Simulation summary

According to non-spin-polarized r2SCAN+rVV10//rev-vdW-DF2 in VASP, CH3N* → CH3* + N* on Ru(0001) (remark: the same calculation in rev-vdW-DF2 missed its lab check; these minima needn't be the lowest) has an E_a,fwd (from the adjacent pre-TS minimum) of 1.460 eV and a reverse barrier from the local minimum just after the transition state of 1.769 eV.

At the CCSD(T)//ωB97X-D3(BJ) level, the gas-phase electron–TaCl4 collision process yielding the TaCl3⁺ fragment ion, a neutral Cl atom and 2 free electrons (remark: not checked against measurements) shows a thermochemical threshold at 0 K of 11.85 eV.

At the PBE0-D3(BJ)//ωB97X-D3(BJ) level, the gas-phase dissociative electron attachment e⁻ + HfCl2(NMe2)2 → HfCl(NMe2)2 + Cl⁻ (remark: not checked against measurements) shows a thermochemical threshold at 0 K of 1.89 eV.

At the ωB97X-D3(BJ) level, gaseous TaF4Cl (name: chlorotetrafluorotantalum) shows a center-to-ligand d_min(Ta–F) of 1.850 Å, a maximum centre-to-ligand Ta–F distance of 1.878 Å, a Ta-Cl internuclear distance of 2.268 Å, a smallest Cl–Ta–F bond angle of 93 °, a widest Cl–Ta–F angle of 118 ° and a smallest F–Ta–F valence angle of 88 °.

At the transition-state theory on rev-vdW-DF2//r2SCAN+rVV10 level, the reaction RuO4 → RuO4* (in which the surface's Si-N bond parts) at a full inhibitor layer of 2,2,6,6-tetramethyl-3,5-heptanedione (enol) (bound by Hthd + NH2* → C11H19O2* + NH3; 1.7 per nm²) on amorphous Si3N4 film surface with NH2 and NH site densities of 4.3 and 4.3 nm⁻², respectively (1.16 nm² surface unit cell, gas-phase pressure of 10 Pa) (remark: not checked against measurements; a structure isn't fully relaxed; from a constrained structure, not a true saddle; its edge-sharing tetrahedra may be unusually reactive; its electronic state is in doubt; one patch of a glass that a learned potential made; other bonds change too; the slab has a lower form; with estimated vibrations) shows a log10 of the surface reaction rate constant relative to the adsorbed state, k in s⁻¹, T = 250 °C of -25.1.

At the PBEsol level, Al2O3 (No. 167) (corundum phase, (10-10) biaxial tension, equal in-plane strains, relaxed along the plane normal) shows a mean in-plane Cauchy stress at a biaxial strain of 0.8% of 3.92 GPa, a mean in-plane Cauchy stress at a biaxial strain of 2% of 9.43 GPa, a mean in-plane Cauchy stress at a biaxial strain of 4% of 17.6 GPa, a mean in-plane Cauchy stress at a biaxial strain of 6% of 24.3 GPa and a mean in-plane Cauchy stress at a biaxial strain of 8% of 29.6 GPa.

At the r2SCAN+rVV10//rev-vdW-DF2 level, Cu(111) with adsorbed CHCO (remark: the same calculation in rev-vdW-DF2 missed its lab check) shows an E_f [CH4(g)/H2O(g)/H2(g) reference] of 3.78 eV.

According to HSE06, Li on C's site in 4H-SiC (P63mc) (on the 2a site with 4 Si neighbours at a mean 1.89 Å) (remark: a charge may not be stable) has a luminescence band width at room temperature for capture of an electron by the defect with charge +2 of 0.46 eV.

At the DD-PBE0 on r2SCAN geometries level, an added Ru atom in a-Hf2Si2O5N2 (q = +3, midgap Fermi level, mean over the most stable site in each supercell) (remark: not checked against measurements; a learned potential made the glass) shows a dissolution energy with respect to a free Ru atom of -1.99 eV.

According to HSE06 on r2SCAN geometries, an O atom (bonded to 1 In, 1 Ga and 1 Zn; 3.62 Å from the defect) at an O vacancy holding one H (charge -1; as H on metal; the missing O was bonded to 1 In, 1 Ga and 2 Zn; nearest metals Zn at 2.1 Å, In at 2.3 Å, Zn at 2.3 Å, Ga at 2.5 Å and Ga at 3.4 Å) in amorphous In-Ga-Zn-O (In:Ga:Zn = 1:1:2) (remark: such values missed their lab check; a learned potential made the glass; metals trap two of the electrons, and in HSE06 such forms are almost never as stable as charge +1; includes a lasting rearrangement of the glass) has an oxygen-17 quadrupolar coupling C_Q of 4.74 MHz.

According to LAK on r2SCAN geometries, an O atom (bonded to 4 In at 2.12 to 2.52 Å) in In2O3 in the amorphous phase (sample 4, generated by quenching, no defect introduced) (remark: such values missed their lab check; a learned potential made the glass) has an oxygen-17 quadrupolar coupling C_Q of -3.40 MHz.

At the LAK on r2SCAN geometries level, an O atom (bonded to 1 In and 3 Zn; 3.82 Å from the defect) at interstitial H (charge +1; as a hydroxyl; nearest metals Zn at 2.3 Å, Zn at 2.5 Å, Zn at 2.5 Å, In at 2.6 Å and Ga at 2.7 Å) in amorphous In-Ga-Zn oxide (In:Ga:Zn = 1:1:4) (remark: such values missed their lab check; a learned potential made the glass) shows an oxygen-17 quadrupolar coupling C_Q of 2.48 MHz.

According to rev-vdW-DF2, F_Co in CoSi2(110) (Co/Si-terminated, site depth 3.8 Å) (off-site relaxation of F) (remark: this method missed its lab check on pure metals) has a formation energy of substitutional F on the Co site, with μ_F from gas-phase HF − ½ H2 and μ_Co from ferromagnetic bulk Co of 2.40 eV.

According to r2SCAN+rVV10//rev-vdW-DF2, the reaction H2* → 2 H* on Al-terminated RuAl(100) precovered with 14.9 F per nm² (simulation cell of 1.07 nm² in the surface plane) (remark: the same calculation in rev-vdW-DF2 missed its lab check on clean surfaces' barriers; the surface itself rearranges) has an energy barrier for the surface reaction from the adsorbed initial state of 1.55 eV, a reverse activation barrier from the separately adsorbed products of 2.49 eV, a transition-state energy relative to the gas-phase reactant of 1.49 eV and an E_TS(covered) − E_TS(clean), both relative to the gas phase of 0.69 eV.

At the r2SCAN+rVV10 level, Pca2₁ HfO2 with 3.12% Ca on cation sites, compensated by vacancies on 1.56% of O sites (lattice-matched to the polar phase's (111) plane under +2% biaxial strain, own minimum-energy orientation, cation disorder from a single Hf31CaO63 SQS) (remark: not checked against measurements) shows a pseudocubic short-axis length of 5.065 Å, an intermediate pseudo-cubic cell parameter of 5.094 Å and a long-axis lattice parameter of the pseudocubic cell of 5.282 Å.

According to HISS, one added water molecule (whole or as two hydroxyls) in amorphous In-Zn oxide (In:Zn = 1:5) (at a site beside a void where it rests at charge 0 as two hydroxyls, with O bonded to Zn at 1.97 Å, Zn at 2.07 Å, Zn at 2.10 Å, and O bonded to Zn at 1.94 Å, Zn at 2.01 Å, In at 2.21 Å, Fermi level at the conduction band minimum, against water vapour) (remark: a learned potential made the glass; not checked against measurements, and a related check on crystals missed; without dispersion; one site in one model) has a ΔE_f (charge 0) of -1.56 eV.

At the rev-vdW-DF2 level, CH3CCHC(CH3)O on Al/Sc-terminated Al3Sc(111) shows a minimum adsorbate–surface C–Sc distance of 2.29 Å, a minimum adsorbate–surface H–Sc distance of 2.12 Å, a minimum adsorbate–surface C–Al distance of 2.15 Å, a minimum adsorbate–surface O–Al distance of 1.92 Å, a minimum adsorbate–surface O–Sc distance of 2.12 Å and a longest C-C bond length in the adsorbate of 1.54 Å.

According to r2SCAN+rVV10//rev-vdW-DF2, the elementary step COH* → OH* + C* on RhAl(110) with mixed Al/Rh termination (remark: not checked against measurements) has a reaction energy at infinite separation of the adsorbed species of 0.23 eV.

At the RPBE level, an interstitial nitrogen atom (N_i) in Co (No. 225) (ferromagnetic phase, N at its ground-state site, 6 Co in its first shell) shows a q_Bader(N) of -1.12 e, a Bader atomic volume of nitrogen of 7.4 Å3, a μ(N) of 0.06 Bohr magnetons and a change in total magnetic moment relative to the perfect crystal of -3.3 Bohr magnetons.

At the r2SCAN+rVV10 level, CH4/Ge(100)-(2×1)-H (one H bonded to each dimer atom) (non-dissociative adsorption, θ = 0.78 nm⁻²) shows a slab deformation energy of 0.00 eV, a deformation energy of the adsorbate of 0.00 eV, an adsorbate-surface interaction energy relative to the deformed fragments of -0.13 eV, a nonlocal vdW term of the adsorption energy of -0.10 eV, a ΔZPVE upon adsorption of 0.03 eV and a highest normal-mode wavenumber of the adsorbate in the harmonic approximation of 3146 cm^-1.

At the r2SCAN level, an O atom (bonded to 3 In at 2.11 to 2.15 Å) in amorphous In-Ga-Zn oxide (In:Ga:Zn = 2:1:2) (defect-free, quenched sample 1) (remark: such values missed their lab check; a learned potential made the glass) shows an oxygen-17 quadrupolar coupling C_Q of 4.27 MHz and an EFG asymmetry parameter η of 0.57.

According to transition-state theory on r2SCAN+rVV10, tetrakis(dimethylamido)zirconium adsorbed on a full inhibitor layer of bis(dimethylamino)dimethylsilane (bound by SiMe2(NMe2)2 → SiC4H12N* + C2H6N*; 1.3 per nm²) on clean (110) surface of tungsten (lateral cell area: 1.48 nm²) (remark: not checked against measurements; with estimated vibrations) has an Arrhenius activation energy for molecular desorption (250 °C) of 0.68 eV, a log10 of the pre-exponential for desorption of the adsorbed molecule without reaction, in s⁻¹, at 250 °C of 19.0, a log10(k_des/s⁻¹) for molecular desorption at 150 °C of 10.8 and a log10(k_des/s⁻¹) for molecular desorption at 250 °C of 12.4.

According to HSE06 on r2SCAN+rVV10 geometries, cerium-doped tetragonal-phase HfO2 (P42/nmc), doping level 3.12% of cation sites (no applied stress, one SQS realization with cell contents Hf31CeO64) (remark: not checked against measurements) has a calculated bandgap (counting any defect levels) of 4.33 eV.

At the B2GP-PLYP-D3(BJ)//ωB97X-D3(BJ) level, the gas-phase dissociative ionization e⁻ + In(NH2)3 → In(NH2)2 + NH2⁺ + 2 e⁻ (remark: not checked against measurements) shows a thermochemical threshold at 0 K of 14.08 eV.

According to scalar-relativistic ωB97M-V, the isolated neutral Sr–Nb diatomic system (pair energy minus the sum of the isolated-atom energies, lowest state found) (remark: not checked against measurements) has a V(r = 1.3 Å) of 57.54 eV, a V(r = 1.4 Å) of 38.03 eV, a V(r = 1.5 Å) of 25.03 eV, a V(r = 1.6 Å) of 16.37 eV, a V(r = 1.8 Å) of 6.819 eV and a V(r = 2 Å) of 2.840 eV.

At the HSE06 on r2SCAN geometries level, an In atom (with a share of the trapped electrons; neighbours O at 2.11, 2.16, 2.24, 2.25 and 2.28 Å; nearest metal In at 2.91 Å; 2.39 Å from the defect) at an O vacancy holding one H (charge -1; as H on metal; the missing O was bonded to 3 In and 1 Ga; nearest metals In at 2.0 Å, Ga at 2.1 Å, In at 2.2 Å, In at 2.4 Å and Ga at 3.2 Å) in In-Ga-O in the amorphous phase (In:Ga at. ratio 1:1) (remark: such values missed their lab check, which had only other elements; a learned potential made the glass; it may ionize in a larger cell; metals trap two of the electrons, and in HSE06 such forms are almost never as stable as charge +1) shows an indium-115 quadrupolar coupling C_Q of -135 MHz and an EFG asymmetry parameter η of 0.40.

At the r2SCAN + T-matrix and Boltzmann transport level, scandium on the zinc site (Sc_Zn) in ZnInGaO4 (No. 160) (ordered approximant, 1e20 defects/cc, each with charge +1, excl. free-carrier scattering, directional avg.) (remark: this method missed its lab check on dopants that give free carriers; the real, disordered material conducts heat much less well) shows a phonon thermal conductivity at room temperature with the defect's mass mismatch but unchanged force constants of 24.3 W/mK.

According to HSE06-D3//r2SCAN+rVV10, Ti(C5Me5)(OMe)3 adsorbed on α-cristobalite SiO2(101) with 4.9 single silanols per nm² (non-dissociative adsorption, θ = 0.61 nm⁻²) (remark: the same calculation in r2SCAN+rVV10 missed its lab check) has an electronic adsorption energy ΔE_ads, exothermic negative of -1.33 eV.

According to RPBE ΔSCF on r2SCAN+rVV10 geometries, a surface Mo atom (bonded to 10 Mo, and to Ru of the adsorbate; level with the adsorbate-free surface's top heavy atom; one of 2 alike) beside intact adsorbed RuCp2 on pristine molybdenum (110) substrate (adsorption density 0.89 nm⁻²) (remark: its lab check passed, but had no case like this; partly dissociated, with a bond stretched by over 18%) has a BE(Mo 3d5/2) relative to the Fermi edge with single-line experimental calibration of 227.84 eV and a ΔBE(Mo 3d5/2) vs. the substrate peak of -0.06 eV.

According to LAK on r2SCAN geometries, an O atom (bonded to 1 In, 2 Ga and 1 Zn; 2.87 Å from the defect) at an O vacancy (charge +2; the missing O was bonded to 1 In, 1 Ga and 1 Zn; nearest metals In at 2.4 Å, Zn at 2.4 Å, Ga at 3.2 Å, Ga at 3.3 Å and In at 3.4 Å) in amorphous In-Ga-Zn-O (In:Ga:Zn = 1:3:2) (remark: such values missed their lab check; a learned potential made the glass; includes a lasting rearrangement of the glass) has an oxygen-17 quadrupolar coupling C_Q of -2.82 MHz.

At the ωB97M-V//ωB97X-D3(BJ) level, the gas-phase dissociation n-C3F7OCH3⁻ (in loosely held pieces) → CH3OCFCF2CF3⁻ + F (parent molecule: heptafluoropropyl methyl ether) (remark: not checked against measurements) shows a ΔE of dissociation at 0 K of 4.28 eV.

At the HSE06 level, an interstitial copper atom next to substitutional zinc (Cu_i–Zn_Si) in Si (charge 0, spin 1/2, about Cs symmetry, nucleus: Si with 4 Si at 2.36 to 2.37 Å, 3.82 Å from the atom with the most spin, mean of 2 alike) shows a spin-up minus spin-down electron count in the atom's Voronoi cell of 0.029 electrons, a s-orbital spin population in the atom's PAW sphere of 0.002 electrons, a p-orbital spin population in the atom's PAW sphere of 0.012 electrons and an atomic d spin population ρ_d (PAW sphere) of 0.001 electrons.